First-principles data

formula  symmetry  functional  photon energy at which the direct absorption coefficient reaches 1 μm⁻¹ [eV]  computed onset–gap separation (E$_{onset}$ − E$_{gap}$) [eV]  photon energy at which the direct absorption coefficient reaches 10 μm⁻¹ [eV]  589 nm absorption coefficient due to k-conserving transitions [per μm]  ideal solar cell efficiency for a 0.5 μm thick absorber with direct absorption only [%]
Rb$_6$OBr$_4$  R$\bar{3}$c, no. 167  r2SCAN+rVV10 shifted to the HSE06 gap  2.99  0.13  5.93  0.00  4.1
rhombohedral RbK2BiCl6  R3  r2SCAN+rVV10 shifted to the HSE06 gap  5.22  0.00  5.28  0.00  0.0
Tl$_2$TeO$_2$F$_4$  C2/m, no. 12  r2SCAN+rVV10 shifted to the HSE06 gap  4.38  0.32  4.46  0.00  0.0
cadmium telluromolybdate  P$\bar{4}$2$_1$m, no. 113  r2SCAN+rVV10 shifted to the HSE06 gap  4.41  0.08  4.42  0.00  0.0
VO2(IO3)  Cc  r2SCAN+rVV10 shifted to the HSE06 gap  3.50  0.17  3.57  0.00  1.5
Ca2ZnSi2O7  P-421m  r2SCAN shifted to the HSE06 gap  6.34  0.42  7.43  0.00  0.0
C$_{22}$H$_{20}$Ag$_2$F$_6$N$_4$O$_6$S$_2$  P$\bar{1}$, no. 2  r2SCAN+rVV10 shifted to the HSE06 gap  4.14  0.00  4.94  0.00  0.0
LiTa3O8  Pmma  r2SCAN shifted to the HSE06 gap  4.57  0.67  4.82  0.00  0.0
Tl3TaSeS3  R3m  r2SCAN+rVV10 shifted to the HSE06 gap  2.92  0.07  3.13  0.00  5.7
ordered Sr$_{0.5}$Ca$_{0.5}$MgF$_4$  I$\bar{4}$, no. 82  r2SCAN shifted to the HSE06 gap  9.19  0.04  9.74  0.00  0.0
C$_{11}$H$_{13}$BrN$_2$O  P2$_1$, no. 4  r2SCAN+rVV10 shifted to the HSE06 gap  4.99  0.06  5.10  0.00  0.0
TlInSnCl$_6$  P312, no. 149  r2SCAN+rVV10 shifted to the HSE06 gap  3.84  0.40  4.57  0.00  0.2
C$_{15}$H$_{12}$ClNO$_2$  C2, no. 5  r2SCAN+rVV10 shifted to the HSE06 gap  4.77  0.07  4.89  0.00  0.0
Na2SrP4O12  P4/nbm  r2SCAN shifted to the HSE06 gap  7.97  0.52  9.33  0.00  0.0
Cs$_2$RbGaBr$_4$  Imma, no. 74  r2SCAN+rVV10 shifted to the HSE06 gap  4.37  0.21  4.98  0.00  0.0
K2MgWO2(PO4)2  P41212  r2SCAN shifted to the HSE06 gap  4.95  0.00  5.32  0.00  0.0